First-principles data

1. alpha-cristobalite SiO2 (101) surface carrying 4.9 × 10¹⁴ single silanols/cm², band of the bend of OH bonded to Hf (mixed with the bend of OH bonded to Hf and Si; Hf-O stretch of OH bonded to Hf; the lower in wavenumber of 2 such; one mode per cell) at the reacting site after the step Hf-O-H* + SiMe3(NMe2) → Hf-O-SiMe3* + HNMe2 (earlier: HfCl4 binds at O-H and loses Cl as HCl, then H2O replaces the grafted group's Cl with OH, releasing HCl (three times)), lateral cell size 1.6 nm²: r2SCAN+rVV10 (remark: not checked against measurements; the product may have lower forms; less sure, as it couples to atoms that were held) per-cell infrared absorption intensity for light polarized normal to the surface 12 km/mol
2. clean, 2×1-reconstructed (001) face of silicon, band of the As-H stretch of AsH2 bonded to Si (the higher in wavenumber of 2 such; one mode per cell) at the reacting site after the step AsH3(g) → AsH2* + H* (at the two atoms of one dimer (bare Si and bare C)), lateral cell size 2.4 nm²: r2SCAN+rVV10 (remark: not checked against measurements; the product may have lower forms) per-cell infrared absorption intensity for light polarized normal to the surface 0.6 km/mol
3. clean (110) surface of molybdenum, band of the B-F stretch of F bonded to B (one mode per cell) at the reacting site before the step F* + BF2* → BF3 (earlier: BF3 dissociates at its bond to F), lateral cell size 1.1 nm²: r2SCAN+rVV10 (remark: not checked against measurements) per-cell infrared absorption intensity for light polarized normal to the surface 85 km/mol
4. hydroxylated m-HfO2(-111) with 2.3 terminal and 2.3 bridging OH groups per nm², band of the antisymmetric C-F stretch of CF bonded to C and two F (the higher in wavenumber of 2 such; one mode per cell) at the reacting site after the step OH* + CF3COOH → O2CCF3* + H2O, lateral cell size 1.3 nm²: PBEsol (remark: not checked against measurements; the product may have lower forms) per-cell infrared absorption intensity for light polarized normal to the surface 120 km/mol
5. hydroxylated α-Al2O3(0001), with 15.3 bridging OH per nm², band of the bend of OH bonded to two Al (mixed with the symmetric Mo-O stretch of O bonded to two Al and Mo; the 3rd highest in wavenumber of 3 such; 2 modes per cell) at the reacting site after the step O-H* + (O)2MoF4* → (O)3MoF3* + HF (earlier: MoF6 binds at O-H and loses F as HF, then the grafted group loses F as HF to another O-H), 1.4 nm² cell: PBEsol (remark: not checked against measurements; the product may have lower forms; rough, from few k-points) integrated IR absorption intensity per cell, summed over both in-plane polarisations 170 km/mol
6. amorphous Si3N4 with 4.3 F and 4.3 NH per nm², band of the N-H stretch of hydrogen-bonded NH bonded to two Si (2 modes per cell), lateral cell size 1.2 nm²: PBEsol (remark: not checked against measurements; one small patch, and a learned potential made the glass) per-cell infrared absorption intensity for light polarized normal to the surface 29 km/mol
7. O-capped TiN(111), 1 ML O at next-layer N sites, H on one O in three, band of the antisymmetric Ti-O stretch of O bonded to three Ti (16 modes per cell), lateral cell size 0.9 nm²: PBEsol (remark: not checked against measurements; an idealized termination) per-cell infrared absorption intensity for light polarized normal to the surface 0.0 km/mol
8. Ge(100)-(2×1):H,OH (one of each per dimer, OH at the same end of every dimer in a row), band of the Ge-O stretch of OH bonded to Ge (3 modes per cell) at the reacting site after the step O-H* + SiMe3(NMe2) → O-SiMe3* + HNMe2, lateral cell size 1.3 nm²: PBEsol (remark: not checked against measurements; the product may have lower forms) per-cell infrared absorption intensity for light polarized normal to the surface 38 km/mol
9. clean (111) surface of iridium, band of the antisymmetric C-H stretch of CH2 bonded to C and Ir (one mode per cell) at the reacting site after the step ZnEt2 → ZnEt* + Et*, lateral cell size 1.0 nm²: r2SCAN+rVV10 (remark: not checked against measurements; noisy force constants; the product may have lower forms) per-cell infrared absorption intensity for light polarized normal to the surface 0.0 km/mol
10. amorphous InGaZnO4 with 6.9 OH per nm², band of the O-H stretch of hydrogen-bonded OH bonded to two Zn (one mode per cell) at the reacting site before the step O-SiH2(NEt2)* + H2O → O-SiH2(OH)* + HNEt2 (earlier: SiH2(NEt2)2 binds at O-H and loses NEt2 as HNEt2), 1.2 nm² cell: PBEsol (remark: not checked against measurements; one small patch, and a learned potential made the glass) per-cell infrared absorption intensity for light polarized normal to the surface 17 km/mol
11. one-third dissociated H2S monolayer on zinc-blende ZnS(110) (one molecule per surface Zn, fragments SH and H), band of the S-H stretch of hydrogen-bonded SH2 bonded to Zn (one mode per cell) at the reacting site after the step S-H* + HfCl4 → S-HfCl3* + HCl, lateral cell size 1.2 nm²: PBEsol (remark: not checked against measurements; the product may have lower forms; rough, from few k-points) integrated IR absorption intensity per cell, summed over both in-plane polarisations 3200 km/mol